Calculated properties

PtZn3 (space group I4/mmm) by DFT (r2SCAN) => D_calc 11.62 g cm⁻³, nearest-neighbor distance averaged over all atoms 2.649 angstrom, lattice constant a 3.746 angstrom, lattice parameter c 7.963 angstrom, average distance from Pt to its 12 nearest neighbors 2.705 angstrom
TiNb4In (space group Amm2) by DFT (PBEsol) => D_calc 8.287 g cm⁻³, nearest-neighbor distance averaged over all atoms 2.801 angstrom, lattice constant a 4.572 angstrom, lattice constant b 3.487 angstrom, lattice parameter c 13.43 angstrom, average distance from Nb to its 12 nearest neighbors 2.970 angstrom
Au3GaSe4 (space group I-42m) by DFT (r2SCAN) => D_calc 8.132 g cm⁻³, nearest-neighbor distance averaged over all atoms 2.483 angstrom, lattice constant a 5.832 angstrom, lattice parameter c 11.72 angstrom, average distance from Se to its 4 nearest neighbors 2.531 angstrom
YLa3O (space group Pm-3m) by DFT (r2SCAN) => D_calc 6.187 g cm⁻³, nearest-neighbor distance averaged over all atoms 2.811 angstrom, lattice constant a 5.193 angstrom, average distance from Y to its 12 nearest neighbors 3.672 angstrom